Calculated properties

CdYSbTe (space group P3m1, No. 156), temperature: 900, bands: hse06, carriers: holes, doping: 19; phonons at Γ and the response to a field (r2SCAN); low-frequency dielectric constant used as input to AMSET: 19.5; effective polar optical phonon energy: 22 meV